DFT results

Formula, Space group, Method, Remark, Onset of direct absorption at 1 per μm [eV], Theoretical onset above band gap [eV], Onset of direct absorption at 10 per μm [eV], Direct absorption at 589 nm [per μm], Efficiency of an ideal solar cell 0.5 μm thick by direct absorption [%]
C4H6MnO5, No. 33, r2SCAN+U+rVV10 shifted to the HSE06 gap, -, 5.12, 0.25, 6.71, 0.00, 0.0
LiSr2TcH6, No. 164, r2SCAN shifted to the HSE06 gap, -, 3.06, 0.28, 3.26, 0.00, 3.7
NaLiMgSe2, No. 156, r2SCAN shifted to the HSE06 gap, -, 3.29, 0.19, 4.66, 0.00, 2.4
RaGdCuO2(BO3), P4bm, r2SCAN shifted to the HSE06 gap, -, 3.55, 0.75, 3.55, 0.00, 0.8
RbLiS, No. 129, r2SCAN shifted to the HSE06 gap, -, 3.94, 0.10, 4.40, 0.00, 0.1
NaCeP2O7, No. 62, r2SCAN+U shifted to the HSE06 gap, -, 6.76, 2.04, 8.24, 0.00, 0.0
ZrTiO4, No. 88, r2SCAN shifted to the HSE06 gap, -, 5.02, 0.14, 5.26, 0.00, 0.0
KB3N2H12, No. 63, r2SCAN shifted to the HSE06 gap, -, 7.32, 0.60, 7.66, 0.00, 0.0
C5H6ClN3O, P21/c, r2SCAN+rVV10 shifted to the HSE06 gap, -, 4.45, 0.02, 4.50, 0.00, 0.0
K3Cu2PdF9, No. 123, r2SCAN shifted to the HSE06 gap, -, 3.32, 0.11, 4.23, 0.00, 1.8
Cs2SnSe3, C2/m, r2SCAN+rVV10 shifted to the HSE06 gap, -, 2.92, 0.12, 3.27, 0.00, 5.4
LuAg2ScO4, No. 164, r2SCAN shifted to the HSE06 gap, -, 4.65, 1.11, 4.71, 0.00, 0.0
NaAg2LaCl6, No. 148, r2SCAN+rVV10 shifted to the HSE06 gap, -, 4.92, 0.13, 5.00, 0.00, 0.0
TlFeCl4, No. 11, r2SCAN+U+rVV10 shifted to the HSE06 gap, -, 3.11, 0.05, 3.24, 0.00, 3.2
BaSe2O5, No. 15, r2SCAN+rVV10 shifted to the HSE06 gap, -, 4.47, 0.14, 4.49, 0.00, 0.0
NaLi2MnO4, No. 31, r2SCAN+U shifted to the HSE06 gap, -, 3.68, 0.05, 3.81, 0.00, 0.6
Li6Hf2O7, C2/c, r2SCAN shifted to the HSE06 gap, -, 6.11, 0.17, 6.78, 0.00, 0.0
Rb3TiCl4F2, No. 139, r2SCAN+U+rVV10 shifted to the HSE06 gap, -, 4.86, 1.16, 6.32, 0.00, 0.0
defect chalcopyrite ZnGa2S4, -, r2SCAN shifted to the HSE06 gap, -, 3.57, 0.02, 4.34, 0.00, 1.0
layered perovskite Nd2Ti2O7, -, r2SCAN shifted to the HSE06 gap, 4f levels left out, 4.66, 0.11, 5.08, 0.00, 0.0
Ba3In2(HPO3)6, R-3, r2SCAN shifted to the HSE06 gap, -, 7.23, 0.30, 7.57, 0.00, 0.0
Li4TiTcO6, No. 5, r2SCAN shifted to the HSE06 gap, -, 3.27, 0.16, 3.84, 0.00, 2.4
RbMnCl3·2H2O, No. 2, r2SCAN+U shifted to the HSE06 gap, -, 5.81, 0.53, 6.71, 0.00, 0.0
Na(H2SeO3)(HSeO3), No. 7, r2SCAN shifted to the HSE06 gap, -, 5.42, 0.11, 6.11, 0.00, 0.0